Computed values

r2SCAN predicts that Co3Ir (#13) has a maximum local magnetic moment of 1.99 μB, a Js of 1.47 T, an abs(P(EF)) of 44 % and a ferromagnetic stabilization energy relative to the lowest competing magnetic order of 18 meV per magnetic atom.

r2SCAN gives the (100) surface of Pa3Co20B6 (Fm-3m) a surface energy of 2.32 J/m².

r2SCAN+U gives Cu3ScO6 (#206) a calculated band gap Eg of 0.63 eV.

r2SCAN+U gives MnP2O7 (#2) a heat of formation of -2.25 eV atom⁻¹.

r2SCAN gives Y2Zr5O13 (#1) a heat of formation of -3.79 eV atom⁻¹.

PBEsol predicts that NiPdGe (P63/mmc) has an incompressibility of 189 GPa.

r2SCAN predicts that LuMnP (#62) has a calculated band gap Eg of 0.00 eV.

r2SCAN gives Zn3Al6SiP4Se8 (#82) a density of 3.86 g/cm^3, a signed distance to the hull of all other phases (positive above) of 15 meV/atom and a cohesive energy Ec of 3.75 eV atom⁻¹.